Calculated properties

## 6H-BaTiO3, Bi_Ti (site 1 of 2), 1 in 6
GGA-PBEsol results
total magnetic moment per cell: 0.959 μB
highest spin moment of any atom: 0.147 μB

## SrLaCoH6 in F-43m, cubic
GGA-PBEsol results
D(E) averaged from about 0.4 eV below to about 0.4 eV above E_F: 0.344 states/eV per atom
spin polarization near E_F: 9.69 %
highest spin moment of any atom: 0.319 μB

## double perovskite Ca2CoWO6, V_Co (q = 0), 40-atom cell
GGA-PBEsol results
total magnetic moment per cell: 7 μB
highest spin moment of any atom: 2.717 μB

## TiMoC2 in R-3m, rhombohedral
r²SCAN results
formation energy from the elements: -0.58 eV per atom

## RhPt5In2 in Pbam, orthorhombic, Co_Rh, 1 in 4
HSE results
D(E) averaged from about 0.4 eV below to about 0.4 eV above E_F: 0.443 states/eV per atom
spin polarization near E_F: -1.69 %
total magnetic moment per cell: 1.183 μB
highest spin moment of any atom: 2.494 μB

## (110) Au7Ag2In2 surface in C2/m, monoclinic, 12.4 Å film
HISS results
remark: doubtful: the cells may differ in a second way, such as a distortion that only some of them made, so their differences needn't come from the stated change
D(E) averaged from about 0.2 eV below to about 0.2 eV above E_F: 0.320 states/eV per atom

## Hf4N5 in I4/m, tetragonal, C_N (4-fold site), 1 in 20
HSE results
D(E) averaged from about 0.4 eV below to about 0.4 eV above E_F: 0.144 states/eV per atom

## Ni3RhAg2Cu6 in I4mm
SevenNet-0 (machine-learned potential) results
V/N: 12.8 Å^3/atom

## Fe7Ni2 in P-3m1
PET-OMat-S (machine-learned potential) results
formation energy from the elements: 0.03 eV per atom

## Sn2ZnO3 in Pmn2_1, orthorhombic
GGA-PBEsol results
V/N: 18.2 Å^3/atom

## VTa3NbC5 in R3m
r²SCAN+D3(BJ)-ATM+SOC results
D(E) averaged from about 0.4 eV below to about 0.4 eV above E_F: 0.370 states/eV per atom

## ReSSe in I-4m2, tetragonal, V_Re (q = 0), 24-atom cell
GGA-PBEsol results
calculated energy gap between occupied and unoccupied states: 0.000 eV

## CeNi2Si2 in I4/mmm, tetragonal, V_Si (q = 0), 25-atom cell, from the pure elements
r²SCAN+rVV10 results
defect formation enthalpy ΔH_f: 3.25 eV

## CrSbSe3 in Pnma, orthorhombic, Ti_Cr, 1 in 8
HSE results
remark: doubtful: it includes the strain energy of another functional's geometry
substitution energy: -1.10 eV

## Heusler ZrAu2In in Fm-3m, cubic, H_i (q = 0), 32-atom cell, from the pure elements
BLYP results
remark: doubtful: it includes the strain energy of another functional's geometry
defect formation enthalpy ΔH_f: 1.45 eV

## delafossite LaCuO2
GW (G0W0 from r²SCAN) results
median optical excitation energy: 7.553 eV

## Rb2PtTe2 in Immm, (100) surface, 6.0 Å film
BEEF-vdW results
work function Φ: 3.58 eV

## TiFeIrIn in F-43m, Ni substituting for Ir, 1 in 8
SOGGA results
D(E) averaged from about 0.4 eV below to about 0.4 eV above E_F: 0.439 states/eV per atom
spin polarization near E_F: 6.41 %
total magnetic moment per cell: 1.265 μB
highest spin moment of any atom: 0.289 μB

## RuFeTe4 in P2/m, monoclinic, S_Te (3-fold site), 1 in 16
vdW-DF2 results
substitution energy: -0.11 eV

## Fe3Ru5Co2Ni4 in Amm2, orthorhombic
GGA-PBEsol results
remark: doubtful
V/N: 11.5 Å^3/atom

## (101) YSc4Pd5 surface in P4/mmm, tetragonal, 6.5 Å film
GGA-PBEsol results
work function Φ: 3.75 eV

## PdPtGe in P4/nmm, tetragonal, O_i (q = 0), 24-atom cell
r²SCAN results
max. displacement of host atoms: 0.706 angstrom

## (101) Pt2Ni3Al5 surface in P4/mmm, tetragonal, 8.7 Å film
r²SCAN results
average nearest-neighbor distance ⟨d_NN⟩: 2.453 angstrom
slab thickness between the outermost nuclei: 8.184 angstrom
closest atom–atom distance: 2.360 angstrom

## CrPt5 in Cmmm
HSE results
net magnetic moment μ: 0.75 μB per atom

## T′-La2CuO4 in I4/mmm, tetragonal, Br_O (4-fold site), 5% Br
GGA-PBEsol results
D(E) averaged from about 0.4 eV below to about 0.4 eV above E_F: 0.129 states/eV per atom

## MnPt2Al in P4/mmm, tetragonal
PET-OMat-S (machine-learned potential) results
remark: not the ground state
elastic constant C44: 80.90 GPa
Hill-averaged Poisson ratio: 0.324
v_L (polycrystal): 4.449 km/s
v_t (polycrystal): 2.270 km/s
Debye temperature from elastic constants: 308.4 K

## (010) RhCoCuAl3 surface in Amm2, orthorhombic, 8.3 Å film
r²SCAN results
average nearest-neighbor distance ⟨d_NN⟩: 2.464 angstrom
slab thickness between the outermost nuclei: 6.676 angstrom
closest atom–atom distance: 2.390 angstrom

## CaPb3Ge2O8 in C2, monoclinic
r²SCAN results
remark: doubtful: the cell and its end members may not have kept one structure
formation energy referenced to the Fddd phases of Ca2GeO4 and Pb2GeO4: -5.636 meV per atom

## Ba3NiO4 in R-3c
r²SCAN results
total magnetic moment per cell: 8 μB
highest spin moment of any atom: 1.373 μB

## VCr5 in Cmmm, orthorhombic, Vac_Cr (q = 0) (next to 4 Cr and 4 V), 24-atom cell, V-rich
vdW-DF-C09 results
remark: doubtful: it includes the strain energy of another functional's geometry
defect formation enthalpy ΔH_f: 3.21 eV

## ordered Ge0.625Si0.375 in Amm2, orthorhombic, V_Ge (q = 0) (site 1 of 4), 48-atom cell, Ge-rich
r²SCAN results
defect formation enthalpy ΔH_f: 3.59 eV

## Ta2W3C5 in P-6m2, hexagonal, V_W (q = 0) (site 2 of 2), 40-atom cell
GGA-PBEsol results
D(E) averaged from about 0.4 eV below to about 0.4 eV above E_F: 0.438 states/eV per atom